| crystal | symmetry | system | method | remark | result |
|---|---|---|---|---|---|
| CHCNC* on Ru(101̄5) | - | - | optB88-vdW//rev-vdW-DF2 | the same calculation in rev-vdW-DF2 missed its lab check | formation energy (gas-phase references: CH₄, NH₃, H₂) 3.97 eV |
| gas-phase dissociative ionization e⁻ + SbCl2(SMe) → SbCl2⁺ + SMe + 2 e⁻ | - | - | PBE0-D3(BJ)//ωB97X-D3(BJ) | not checked against measurements | thermodynamic threshold (T = 0 K) 10.84 eV |
| elementary step CH₃CHNCH₃* → CH₃CNCH₃* + H* on the Si-terminated (011) surface of IrSi (axes b < a < c) | - | - | harmonic transition-state theory on optB88-vdW//rev-vdW-DF2 | the same calculation in rev-vdW-DF2 missed its lab check on barriers | log₁₀ of the forward rate constant kf (s⁻¹) at 200 °C 8.7; log₁₀ of the forward rate constant kf (s⁻¹) at 300 °C 9.3; log₁₀ of the forward rate constant kf (s⁻¹) at 400 °C 9.7; base-10 logarithm of the per-site reverse rate constant in s⁻¹ at 300 °C and unit coverages 6.6; log10 of the reaction probability per gas-surface collision at 300 °C 0.0 |
| β-gallia | C2/m | Nᵢ, spin-polarized, total moment 1 μB at charge state +4 and 0 μB at charge state +3 | r2SCAN | the same atoms are lower as another defect; one charge would lose its carrier to a band; the host also self-traps holes; such energies were too low in their lab check | vertical absorption energy for exciting a valence band electron to the defect at charge +4 1.43 eV |
| fluorinated monoclinic HfO2(-111), with 18.3 F per nm² | - | band of the antisymmetric Hf-F stretch of F bonded to three Hf (mixed with the Hf-F stretch of F bonded to two Hf; 3 modes per cell), A_cell = 1.3 nm² | PBEsol | - | ⟨d⟩ of the stretching bonds 2.178 Å |
| amorphous Si₃N₄ with NH₂ and NH surface densities of 4.3 and 4.3 nm⁻² | - | etch step (*N)2SiF2 + HCl(g) → (*N)SiClF2 + *NH (HCl breaking the Si-N back bond; once the site has reacted with 1 HF), site: Si, initial bonds: F 1.59 Å, F 1.61 Å, N 1.73 Å, N 1.75 Å, bond broken: 1.73 Å, cell area: 1.16 nm² | r²SCAN+rVV10 | one patch of a glass that a learned potential made; one site of one small amorphous model; the surface is metastable, as it has a lower form | Hirshfeld charge of the reacting N in the TS -0.25 e; Hirshfeld charge of the reacting Cl in the TS -0.18 e; Hirshfeld charge of the reacting H in the TS 0.07 e |
| the gas-phase dissociative ionization e⁻ + CoMe(CO) → CoMe⁺ + CO + 2 e⁻ | - | - | r²SCAN-D4//ωB97X-D3(BJ) | not checked against measurements | thermodynamic threshold (T = 0 K) 9.50 eV |
| gas-phase formation of a rearranged O₂CH⁺ ion via e⁻ + Zn(O₂CH)₂ → Zn(O₂CH) + O₂CH⁺ + 2e⁻ | - | - | r²SCAN-D4//ωB97X-D3(BJ) | not checked against measurements | thermodynamic threshold (T = 0 K) 11.98 eV |
| I4/mmm Pt2Si(112) with one adsorbed F atom per cell | - | 137 Å² surface cell | PBEsol + Boltzmann transport | the same calculation in r2SCAN missed its lab check on pure metals | non-specularity 1 − p of electron scattering (0 if specular) 0.774; current-direction-averaged slope of film resistivity versus inverse thickness per surface, thick-film limit 23.36 μΩ cm nm; thickness-normalized surface resistivity contribution, Δρ·t per surface, thick film, [111̄] current direction 20.11 μΩ cm nm; thickness-normalized surface resistivity contribution, Δρ·t per surface, thick film, [11̄0] current direction 26.58 μΩ cm nm; σd (diffuse scattering, per defect) -0.8 Å²; increase in ρt over the clean surface, normalized to 1 defect per nm² -0.25 μΩ cm nm |
| polar orthorhombic (Pca21) Hf0.5Zr0.5O2 with Sr on 9.38% of the cation sites and compensating vacancies on 4.69% of the O sites | - | stress-free, one quasi-random Zr15Hf14Sr3O61 cell, single domain, axis 1 the long one and 3 along the polarization as counted from fluorite | r2SCAN | not checked against measurements | stiffness coefficient C11 298 GPa; stiffness coefficient C22 334 GPa; stiffness coefficient C33 345 GPa; stiffness coefficient C23 121 GPa; stiffness coefficient C13 109 GPa; stiffness coefficient C12 124 GPa |
| non-crystalline In–Ga–Zn oxide with [In]:[Ga]:[Zn] = 1:3:2 | - | Zn atom (bonded to 4 O and 1 H; to 5 O without the defect; 2.07 Å from the defect) at an O vacancy holding one H (charge +1; as H on metal; the missing O was bonded to 1 Ga and 3 Zn; nearest metals Ga at 1.7 Å, Zn at 2.1 Å, Zn at 2.1 Å, Zn at 2.3 Å and Ga at 3.0 Å) | HSE06 on r²SCAN geometries | such values missed their lab check; a learned potential made the glass; the sign means little, as η is near 1 | ⁶⁷Zn quadrupolar coupling constant C_Q -22.9 MHz |
| alpha-quartz silicon dioxide | P3₂21 | P(Si)-Fᵢ, charge +1, spin 1/2, about C1 symmetry, nucleus: P with 4 O at 1.51 to 1.53 Å, part of the defect, 6.15 Å from the atom with the most spin | PBEsol on HSE06 geometries | HSE06, which gave the structure, may spread the hole too far | Voronoi spin population of the atom 0.000 electrons |
| amorphous InGaZnO4 of low density (4.75 g/cm³) | - | Ga atom (neighbours O at 1.83, 1.86, 1.89 and 1.91 Å; nearest metal In at 3.10 Å; 3.9 Å from the defect) at an O vacancy (charge +2; the missing O was bonded to 2 In and 1 Ga; nearest metals Ga at 2.0 Å, In at 2.4 Å, Zn at 2.8 Å, Ga at 2.8 Å and In at 2.8 Å) | r2SCAN | not checked against measurements; a learned potential made the glass; includes a lasting rearrangement of the glass; without the cell's charged background, about 0.2 eV higher per unit of positive charge; with the core hole its sign may differ | Ga 1s XPS binding energy shift (initial-state approximation) referenced to the mean of all Ga sites in the defect-free film 0.21 eV; initial-state contribution to the Ga 1s binding energy shift, referenced to the same atom with no defect present 0.91 eV |
| inward hopping of O atoms at the Al₃Sc(111) surface with Al/Sc termination | - | most weakly bound O adatom at a coverage of 4.6 atoms/nm² (4 per cell), the rest remaining adsorbed, from its most stable surface site to its most stable subsurface site within 2.15 Å of the surface | r²SCAN+rVV10 + harmonic transition-state theory on rescaled rev-vdW-DF2 geometries and vibrations | not checked against measurements | decimal logarithm of the rate constant k in reciprocal seconds at 200 °C 3.8; decimal logarithm of the rate constant k in reciprocal seconds at 300 °C 5.4; decimal logarithm of the rate constant k in reciprocal seconds at 400 °C 6.5 |
| Zn₂SiO₄ (amorphous) | - | reaction Si-O + H2O → Si-OH + H-O of one molecule with one Si-O bond, minimum from a search over such bonds | rev-vdW-DF2 on r²SCAN+rVV10 geometries | the same calculation in r2SCAN+rVV10 missed its lab check on reaction energies; a learned potential made the glass; the search is unsure in glasses with a metal | reaction energy relative to the gas-phase molecule and the pristine glass (negative = exothermic) -1.80 eV |
| bare Cu(111) | - | inhibitor layer of aniline (bound by aniline → C6H6N* + ½ H2), 1.48 nm² cell | r²SCAN+rVV10 | this method missed its lab check on layers' densities and losses; the full layer is unfavourable at 200 °C and 100 Pa | θ_sat, until sites run out or further molecules gain over 0.5 eV less than the first 5.4 molecules per nm² |
| Si(001)-(2×1):H at an in-plane strain of +1.5% | - | reaction GeH4(g) + H* → GeH3* + H2(g) (exchange with a surface group; the molecule's Ge atom gives one of its own H atoms to the leaving group, and takes the surface's) at a surface Si atom, lateral cell area of 2.44 nm² | RPBE//r²SCAN+rVV10 | not checked against measurements | adsorption energy before reaction (negative if bound) 0.18 eV; reaction energy with both reactants and products at infinite separation -0.10 eV; reaction energy to the adsorbed product state, referenced to the separated reactants, before desorption -0.10 eV; ΔE_des of the gaseous product 0.00 eV |
| Y-substituted wurtzite Zn₀.₆₇Mg₀.₃₃O (cation-site fraction 12.5%) with compensating cation vacancies (cation-site fraction 6.25%) | - | stress-free, Zn₂₃Mg₁₆Y₆O₄₈ SQS supercell, one configuration | LDA | the same calculation in r2SCAN+rVV10 missed its lab check | high-frequency relative permittivity ε∞ perpendicular to c 3.88; ε∞,∥ 3.93 |
| Heusler SnCuRh₂ | - | grain-boundary-free, perfectly rough surfaces (p = 0), orientationally averaged | r²SCAN + spin-orbit coupling + a Boltzmann size-effect model | not checked against measurements; its bulk resistivity comes from a calculation that missed its lab check | ρ_film (5 nm, 295 K) 17.2 uOhm cm; ρ_film (10 nm, 295 K) 11.6 uOhm cm; ρ_film (20 nm, 295 K) 8.39 uOhm cm; ρ_film (50 nm, 295 K) 6.24 uOhm cm |
| SiF₃-OGe(OH)₃ in water | - | starting species, no attack yet on the dash-marked bond | B3LYP-D4/C-PCM | - | silicon–oxygen separation along the bond to the leaving group 1.580 Å |
| elementary reaction SiI₄* → SiI₃* + I* on Si-terminated MoSi₂(112) (tetragonal phase) at a preadsorbed Si coverage of 7.3 nm⁻² | - | lateral cell area: 1.24 nm² | harmonic transition-state theory on RPBE//rev-vdW-DF2 | the search may have missed a lower arrangement of the layer; the reactant is unbound in this method, so this means little | log₁₀ of the forward rate constant kf (s⁻¹) at 200 °C 6.8; log₁₀ of the forward rate constant kf (s⁻¹) at 300 °C 7.8; log₁₀ of the forward rate constant kf (s⁻¹) at 400 °C 8.6 |
| surface step (CH₃)₃CNH₂* + O* → (CH₃)₃CNH* + OH* on the (110) face of molybdenum | - | - | RPBE//rev-vdW-DF2 | not checked against measurements | energy change of the surface reaction, each species adsorbed on its own 0.53 eV |
| gas-phase ion-pair formation e⁻ + IrMe(CO)4 → IrMe(CO)3⁻ + CO⁺ + e⁻ | - | - | ωB97M-V//ωB97X-D3(BJ) | not checked against measurements | thermodynamic threshold (T = 0 K) 13.86 eV |
| ZrO₂-on-SiO₂ dielectric stack on the (001) surface of silicon | - | model's 3 O atoms bonded to one Si and one Zr in the amorphous ZrO2 in a stack | PBEsol on HSE06 geometries | atoms' shifts narrowly missed their lab check; one small model of the interface; includes this model's interface dipole | mean initial-state O 1s chemical shift referenced to the average binding energy in the interior of the amorphous SiO₂ on the upper channel surface -0.53 eV; minimum initial-state O 1s core-level shift relative to the mean binding energy inside the amorphous SiO₂ on the top surface of the channel -1.05 eV; highest O 1s binding energy shift neglecting final-state effects, measured from the average line inside the amorphous SiO₂ atop the channel -0.09 eV |
| wurtzite Al0.67Sc0.33N with Zn on 2.08% of the cation sites and Si on 2.08% of the cation sites | - | stress-free, one quasi-random Al30Sc16SiZnN48 cell | PBEsol | - | vL along c at constant D 8.42 km s⁻¹ |
| cubic diamond (carbon) | - | Gd(C), q = -1, defect density 1×10²⁰ cm⁻³, without phonon-carrier scattering | r²SCAN + T-matrix and Boltzmann transport | this method missed its lab check on dopants that give free carriers | mode-averaged phonon-defect scattering rate at 4 THz with only the interatomic force constants (IFCs) perturbed 4.6 ns⁻¹; mode-averaged phonon-defect scattering rate at 6 THz with only the interatomic force constants (IFCs) perturbed 48 ns⁻¹; mode-averaged phonon-defect scattering rate at 8 THz with only the interatomic force constants (IFCs) perturbed 630 ns⁻¹; mode-averaged phonon-defect scattering rate at 12 THz with only the interatomic force constants (IFCs) perturbed 160 ns⁻¹; mode-averaged phonon-defect scattering rate at 16 THz with only the interatomic force constants (IFCs) perturbed 170 ns⁻¹; mode-averaged phonon-defect scattering rate at 24 THz with only the interatomic force constants (IFCs) perturbed 140 ns⁻¹ |
| amorphous Ta2O5 with 4.7 OH per nm² | - | reaction [C6H5N]H* + HfCl4 → [C6H5N]HfCl3* + HCl at a full inhibitor layer of aniline (bound by aniline + OH* → C6H6N* + H2O; 3.9 per nm²), 1.27 nm² cell | rev-vdW-DF2//r²SCAN+rVV10 | not checked against measurements; one patch of a glass that a learned potential made; the slab has a lower form | apparent barrier (transition state vs. separated reactants) 1.55 eV; ETS − EIS, with the adsorbed state as initial state (IS) 2.06 eV; E(adsorbed products) − E(separated reactants) 1.29 eV; reaction energy to the fully separated products, referenced to the separated reactants 1.23 eV |
| amorphous In-Zn oxide (In:Zn = 5:1) | - | In atom (neighbours O at 2.08, 2.12, 2.19, 2.19, 2.22 and 2.29 Å; nearest metal In at 3.01 Å; 4.08 Å from the defect) at interstitial H (charge 0; as H on metal; nearest metals In at 2.0 Å, In at 2.1 Å, Zn at 3.1 Å, In at 3.2 Å and In at 3.5 Å) | r2SCAN | a learned potential made the glass; the structure isn't a minimum in HSE06; this method's Ga and In couplings were 30 to 70% too small in two measured radicals; the isotropic part lacks core polarization; this form is never the stable one in HSE06 | a_iso(¹¹⁵In) -72.9 MHz; smallest-magnitude eigenvalue of the In-115 hyperfine matrix -63.1 MHz; ¹¹⁵In hyperfine coupling tensor principal component (intermediate in magnitude) -76.7 MHz; ¹¹⁵In A-tensor principal value (largest by absolute value) -78.8 MHz |
| bare TiN(100) | - | full inhibitor layer of methanesulfonic acid (bound by MeSO3H → CH3SO3* + ½ H2), 1.78 nm² cell, 5.6 molecules per nm² | RPBE//r²SCAN+rVV10 | r2SCAN+rVV10 missed its lab check on layers' densities and losses | mean energy of reaction per molecule -1.15 eV; reaction energy for returning the most weakly bound molecule to the layer -0.28 eV |
| bcc W(100) with 3.7 Cl atoms per nm², deposited at random and annealed | - | mean of 2 samples, 161 Å² surface cell | PBEsol + spin-orbit coupling + Boltzmann transport | the same calculation in r2SCAN missed its lab check; the bare face reconstructs in this cell | non-specularity 1 − p of electron scattering (0 if specular) 0.621; Δρ·d per surface, thick-film limit 12.54 μΩ cm nm |
| formation of [Sb(HO₂)₂(OH)₄]⁻ and H₂O from [Sb(HO₂)(OH)₅]⁻ and H₂O₂ in aqueous media | - | ligand, in any protonation state: peroxide | LC-ωPBE-D3(BJ)/SMD//B3LYP-D4 with no outer waters | not checked against measurements, and ωB97M-V/SMD's mean absolute error on binding constants is 8.1 log units | logarithmic equilibrium constant log K at 25 °C -1.3 |
| gaseous YCl3(OMe2) | - | name: trichloro(dimethyl ether)yttrium | PBE0-D3(BJ)//ωB97X-D3(BJ) | not checked against measurements | vertical IP 10.31 eV; adiabatic IP 9.62 eV; adiabatic electron affinity EA_ad 0.50 eV; vertical detachment energy of the anion 1.28 eV |